First-principles data

When an In atom (bonded to 5 O; 2.91 Å from the defect) at interstitial H (charge -1; as H on metal; nearest metals Ga at 1.6 Å, In at 2.9 Å, Zn at 2.9 Å, In at 3.1 Å and Zn at 3.1 Å) in amorphous InGaZnO4 of low density (4.75 g/cm³) is calculated with DFT-r2SCAN (remark: not checked against measurements; a learned potential made the glass; the structure isn't a minimum in HSE06; usually not the lowest form at this charge; includes a lasting rearrangement of the glass; without the cell's charged background, about 0.2 eV higher per unit of positive charge; with the core hole its sign may differ), the initial-state In 1s binding-energy shift (relative to its element's mean in the defect-free film) is -0.40 eV and the initial-state In 1s binding-energy shift (relative to the same atom without the defect) is -0.31 eV.